Task: estimate the optB88-vdW result for a sheet of InAl2GaSe6 (+2.4% biaxial strain in its plane) (remark: doubtful).
Answer: E_vac − E_CBM 5.5 eV

Q: What does LAK give for an ultrathin sheet of Sn2ZrPtS4Se4 (in-plane uniaxial ε = +3%, ⊥ shortest lattice translation)?
A: The E_vac − E_CBM is 5.4 eV.

Task: estimate the PBEsol+D3 result for an ultrathin sheet of gallium(II) telluride (using the GaSe cell parameters).
Answer: E_vac − E_CBM 3.5 eV

Q: What does PBE give for an ultrathin sheet of indium monoselenide (-0.75% equibiaxial in-plane strain)?
A: The E_vac − E_CBM is 4.5 eV.

Task: estimate the PBEsol result for a sheet of HfSe2 (+1% biaxial strain in its plane).
Answer: E_vac − E_CBM 5.6 eV

Q: What does r2SCAN give for an ultrathin sheet of ScTeCl (uniaxial strain of +1% parallel to the shortest primitive vector)?
A: The E_vac − E_CBM is 4.9 eV.

Task: estimate the PBE result for a sheet of ZrTiSnSe6 (-1.2% biaxial strain in its plane).
Answer: E_vac − E_CBM 5.4 eV

Task: estimate the PBE result for an ultrathin sheet of molybdenum trisulphide (uniaxially strained by +1.5% along a shortest lattice vector, transverse dimensions unchanged) (remark: doubtful: the cells may differ in a second way, such as a distortion that only some of them made, so their differences needn't come from the stated change).
Answer: E_vac − E_CBM 5.4 eV